With PBE0-D3(BJ)//ωB97X-D3(BJ), we obtain for the gas-phase dissociative electron attachment e⁻ + IrCp(PF3) → Ir(PF3)⁻ + Cp (remark: not checked against measurements; a ground state's spin is unsure) a thermochemical threshold energy at 0 K of 2.14 eV.